First-principles data

r2SCAN run on MnP-type NiSi(010) with one adsorbed Ru atom per cell, 114 Å² surface cell finished: mean length of the Ni–Ru bonds joining the added atoms to the substrate = 2.66 Å, mean length of the Si–Ru bonds joining the added atoms to the substrate = 2.35 Å